First-principles data

CaAs2 (space group Pnma), (0 0 1) facet, 20.7 Å thick film; mBEEF (remark: doubtful); vacuum work function: 3.6 eV